Simulation summary

r²SCAN+rVV10 on rescaled r²SCAN geometries predicts that interstitial He in Ta2N [P-31m] (another low site, He next to 4 Ta and 3 N, 1.44 Å from the nearest ideal Ta site) (remark: not checked against measurements) has an energy above the r2SCAN ground-state configuration (He coordinated by 3 Ta and 3 N, ZPE not included) of 0.23 eV.

PBEsol on rescaled r²SCAN geometries predicts that oxygen at an interstitial site (Oᵢ) in Ti₃SiC₂ (titanium silicon carbide) [P6₃/mmc] (other low-energy O position, 3 Si + 2 Ti coordination, distance to nearest ideal Si site 1.77 Å) (remark: not checked against measurements; the lowest interstitial has a host atom off its site, which may take a high barrier to reach) has an energy relative to r2SCAN's most stable site (O next to 6 Ti, host C displaced off the lattice sites), without zero-point energy of -0.05 eV.